orthorhombic Pt5Cu(010) slab [#65], d_slab = 11.6 Å
functional: PBEsol
γ_surf: 2.13 J m⁻²

tetragonal Nb2VSi2 [#127]
functional: optB88-vdW
density of electronic states g(E) within roughly 0.4 eV on either side of the Fermi level: 0.676 states/eV per atom

TaNbAsP [Cm]
functional: LDA
density of electronic states g(E) within roughly 0.4 eV on either side of the Fermi level: 0.237 states/eV per atom

FeCo2Ni [R3m], (11-20) surface, 3.7 Å film
functional: PBEsol+DMFT
max. long-lived d moment (PM state): 2.649 μ_B
largest instantaneous d-shell magnetic moment: 2.839 μ_B

cubic Mg7Sc [#225], neutral Sc-site vacancy, 64-atom host supercell, Sc-rich regime
functional: PBEsol
remark: doubtful
defect formation energy: 1.01 eV

Rh2Ni3 [R-3m], (0001) surface, 10.3 Å film
functional: HSE06
total magnetic moment per atom: 0.77 μB per atom

monoclinic Pb3SSe2 [#11]
functional: PET-OMAD-S (machine-learned potential)
remark: without LO-TO splitting
highest Γ-point phonon frequency: 176 cm-1

fcc Ni, As at a substitutional site, 1/27 substitution
functional: r²SCAN
density of electronic states g(E) within roughly 0.4 eV on either side of the Fermi level: 1.156 states/eV per atom
electron spin polarization in an energy window around E_F: -71.99 %
largest local spin magnetic moment μ_spin: 0.747 μ_B

monoclinic ordered Hf0.75Zr0.25S2 [#12]
functional: r2SCAN+D3(BJ)
calculated largest energy gap near the Fermi level: 1.254 eV
calculated gap between the highest occupied and lowest unoccupied levels: 1.254 eV

orthorhombic SrZnGa2(110) slab [#63], d_slab = 8.5 Å
functional: PET-OMAD-S (machine-learned potential)
γ_surf: 0.71 J m⁻²

hexagonal Ba2PtCuSb2 [#187], neutral Cu-site vacancy, periodic cell with 24 atoms
functional: r²SCAN
average nearest-neighbor outward relaxation at the defect site: 0.089 Å
largest displacement magnitude among host-lattice atoms: 0.089 Å

Hf2TiTaN [P4/mmm], neutral Hf vacancy, 40-atom cell
functional: r²SCAN
density of electronic states g(E) within roughly 0.4 eV on either side of the Fermi level: 0.744 states/eV per atom